First-principles data

According to GGA-PBEsol, the (110) surface of L10 NiFe (P4/mmm) (3.5 Å film) has a WF of 4.78 eV.
At the TM level, zirconium replacing calcium in fluorite CaF₂ (1 out of 8) shows a net spin magnetization integrated over the cell of 2 μB and a maximum site-projected spin moment of 1.327 μB.
At the optB88-vdW level, tungsten replacing zirconium in Zr₂Cu₂GeSiP₂ (P4̄m2) (1 out of 8) shows a density of states N(E) averaged over approximately EF ± 0.4 eV of 0.289 states/eV per atom.
According to MACE-MPA-0 (machine-learned potential), a neutral La-on-Pd antisite in LaScPd2 (P4/mmm) (32-atom cell, from the pure elements) has a formation energy of 2.49 eV.